[DFT-PBE] SnGeSi6 [R3m], (0001) biaxial strain, ε = +2.4% (remark: without LO-TO splitting): top zone-centre optical mode = 454 cm-1
[DFT-PBEsol] SrPb2Si2 [P-3m1] (remark: without LO-TO splitting): top zone-centre optical mode = 233 cm-1